Calculated properties

CuAg3Sb4S8 (Pm) | PBEsol | ΔE_mix vs. Pnma CuSbS2 and Pnma AgSbS2: 2.545 meV atom⁻¹